1. 1T-NbSe₂ (#164), Ni_Nb, 11.1% Ni doping: r2SCAN-L density of states within about 0.4 eV of the Fermi level 0.538 states/eV per atom